| compound | symmetry | case | method | density of states within about 0.4 eV of the Fermi level [states/eV per atom] |
|---|---|---|---|---|
| rhombohedral Zr₆CN₃ | #146 | oxygen-on-nitrogen substitution (site 1 of 3), on 1 of 9 sublattice sites | DFT (LDA) | 0.513 |